DFT results

compound	symmetry	system	method	remark	result	experiment
TlNO$_{2}$	No. 152	+2.4% biaxial strain in the (0001) plane	hybrid DFT (HSE06)	-	lattice strain perpendicular to the (0001) planes -1.867 %	-
CsMg$_{4}$SbP$_{2}$	No. 123	-	DFT-PBEsol	doubtful	mean electronic dielectric constant ε$_{∞}$ 7.507; static refractive index n(0) averaged over directions 2.740	-
Nb$_{3}$Ru$_{4}$Ag	No. 139	-	hybrid DFT (HSE06)	doubtful: it includes the strain energy of another functional's geometry	E$_{form}$ -0.31 eV/atom	-
ZrTi$_{2}$Mo	No. 123	-	SCAN	-	DOS within ~0.2 eV of E$_{F}$ 1.528 states/eV per atom; average v$_{F}$ 2.822 10⁵ m/s	-
Ba3ZrSn2O9	P4/mmm	at 3 GPa	hybrid DFT (HSE06)	-	calculated electronic band gap 3.26 eV	-
Sr$_{2}$HfPt$_{4}$Ga$_{3}$	No. 115	-	hybrid DFT (HSE06)	-	DOS within ~0.2 eV of E$_{F}$ 0.380 states/eV per atom	-
Fe3Ge	Pm-3m	+3% biaxial strain in the (001) plane, other dimensions held	TPSS	-	magnetic moment 1.81 μB/atom	unstrained Fe3Ge (cubic, Pm-3m): saturation moment per atom = 1.65 μB
BaZnBiH	P3m1	-	PET-OMat-S (machine-learned potential)	-	E$_{form}$ -0.55 eV/atom	-
Pt$_{4}$NiCu$_{5}$	No. 123	+1% biaxial strain in the (001) plane	LAK	doubtful	DOS within ~0.2 eV of E$_{F}$ 0.815 states/eV per atom; spin polarization near the Fermi level -34.14 %; highest spin moment of any atom 0.680 μ_B	-
CuCo$_{2}$Sn$_{2}$	No. 51	-	DFT-PBEsol	-	V/N 14.9 Å³ per atom	-
MgSc4Al5	P4/mmm	+3% biaxial strain in the (001) plane	DFT-PBEsol	-	V/N 19.0 Å³ per atom	-
Mg$_{2}$PbZnTe$_{4}$	No. 6	-	evGW0@r2SCAN	-	calculated electronic band gap 1.43 eV	-
Pb$_{2}$Hg$_{3}$SnS$_{6}$	No. 156	-	hybrid DFT (HSE06)	-	E$_{form}$ -0.24 eV/atom	-
As$_{2}$S$_{2}$Se	No. 58	-	DFT-PBEsol	-	V/N 21.9 Å³ per atom	-
SnGe$_{4}$S$_{3}$Te$_{2}$	No. 160	+2.4% biaxial strain in the (0001) plane, other dimensions held	TPSS	-	hole effective mass (harmonic mean over directions) 0.494 m_0	-
MgVN2	R-3m	spins alternating (0001) planes	hybrid DFT (HSE06)	doubtful	calculated electronic band gap 0.85 eV	-